Simulation summary

atomic C adsorbed on Rh(111) by rev-vdW-DF2 => net Bader charge of the adsorbate -0.40 e, ΔΦ upon adsorption (1 adsorbate per 1.01 nm²) 0.10 eV, highest unscaled harmonic adsorbate frequency ω_max 548 cm⁻¹
adsorbed CH₂C(O)NC on Ru(10-15) by rev-vdW-DF2 => net Bader charge of the adsorbate -1.13 e, ΔΦ upon adsorption (1 adsorbate per 1.35 nm²) 0.03 eV, highest unscaled harmonic adsorbate frequency ω_max 3132 cm⁻¹
EtOH adsorbed on bare θ-TaN(0001), ending in Ta, molecular adsorbate, areal density 1.12 nm⁻² by r2SCAN+rVV10 (remark: the surface is metastable, as it has a lower form; at best metastable, as a reacted form is lower in r2SCAN+rVV10) => net Bader charge of the adsorbate -0.03 e, ΔWF on adsorption -1.30 eV
SiH₂ adsorbed on TiN(111) with a full monolayer of NH at the next N lattice sites, molecular adsorbate, areal density 1.08 nm⁻² by r2SCAN+rVV10 (remark: an idealized termination) => net Bader charge of the adsorbate 1.56 e, ΔWF on adsorption 0.17 eV
Si(nPr)(OMe)3 adsorbed on bare Cu(111), molecular adsorbate, areal density 0.67 nm⁻² by r2SCAN+rVV10 => net Bader charge of the adsorbate -0.05 e, ΔWF on adsorption -1.00 eV
AlH2(N(CH3)3) adsorbed on Al-terminated γ-TiAl(110) by rev-vdW-DF2 => net Bader charge of the adsorbate -0.72 e, ΔΦ upon adsorption (1 adsorbate per 1.37 nm²) -1.16 eV, highest unscaled harmonic adsorbate frequency ω_max 3049 cm⁻¹
bis(N,N'-diisopropylacetamidinato)magnesium adsorbed on hydroxylated α-Al2O3(0001), with 15.3 bridging OH per nm², molecular adsorbate, areal density 0.73 nm⁻² by r2SCAN+rVV10 => net Bader charge of the adsorbate 0.07 e, vacuum-level change caused by the adsorbate 0.12 eV
HCOOH/monolayer WSe₂, freestanding, molecular adsorbate, areal density 0.66 nm⁻² by r2SCAN+rVV10 => net Bader charge of the adsorbate -0.03 e, vacuum-level change caused by the adsorbate -0.04 eV